| crystal | space group | system | theory | remark | result | experiment |
|---|---|---|---|---|---|---|
| K2NiF4-type La2NiO4 | - | +3% uniaxial strain along [001] | LDA+U | not the ground state | largest on-site spin moment 1.776 Bohr magnetons | unstrained La2NiO4 (phase not stated): ordered moment 1.68 μB (for Ni, neutron diffraction) |
| MgNiAgIn | P-42m | - | MACE-MPA-0 (machine-learned potential) | without LO-TO splitting | highest phonon wavenumber at q = 0 (without LO–TO splitting) 253 cm^-1 | - |
| Y3Mn2In3 | P-62m | - | HISS | - | electronic DOS in a window of about ±0.2 eV centered on the Fermi energy 0.407 states/eV per atom; spin polarization near the Fermi level 6.64 %; largest on-site spin moment 4.638 Bohr magnetons | - |
| Co4Hf2Si3Ge | Amm2 | - | OFR2 | - | electronic DOS in a window of about ±0.2 eV centered on the Fermi energy 0.513 states/eV per atom | - |